First-principles data

RbLiH2BrCl3 in P1 / HSE06 / mixing energy relative to RbLiH2Cl4 and RbLiH2Br4 in the I222 structure: -5.721 meV/atom